## TaLaSrBaO6 [Cm], -1.5% [001] uniaxial strain
DFT (r2SCAN) results
energy relative to the unstrained structure: 1.976 meV/atom
longitudinal stress in uniaxial tension (+) or compression (−): -2.572 GPa

## V4CdO10 [Amm2], +1.5% uniaxial strain along [001]
DFT (r2SCAN) results
V/N: 15 Å³ per atom

## ZnCa2S3 [P-3m1]
WC results
V/N: 20 Å³ per atom

## Cu2SnTe3 [P21/m], on the lattice of Cu2TiTe3
rev-vdW-DF2 results
density of states within about 0.4 eV of the Fermi energy: 0.498 states/eV per atom